formula  symmetry  case  method  ΔE_sub [eV]
delta-Al3Ni2  P-3m1  gallium incorporated on the nickel sublattice (Ga_Ni), 1 out of 12  r²SCAN  1.47